Computed values

Calculations on B2 MgAg [Pm-3m] (-1.5% uniaxial strain along [110]) with PBE (remark: without LO-TO splitting) yield a highest zone-center phonon of 203 cm⁻¹.